According to GGA-PBEsol, L12 AgCu₃ [Pm-3m] (keeping the PdCu₃ lattice) (remark: without LO-TO splitting) has a highest zone-center phonon of 255 cm⁻¹. According to revPBE0, Cu₂NiZrO₄ [P2/m] has a computed band gap of 3.87 eV.